Calculated properties

At the DFT-r2SCAN level, Y5IrCu4 (P4/mmm) shows a reflectance (450 nm) of 36 %, a reflectance (550 nm) of 38 %, a reflectance (633 nm) of 48 % and a reflectance (650 nm) of 51 %.
At the r²SCAN+rVV10 level, PtBi2Te (Pnma) shows a reflectance (450 nm) of 59 %, a reflectance (550 nm) of 63 %, a reflectance (633 nm) of 64 % and a reflectance (650 nm) of 64 %.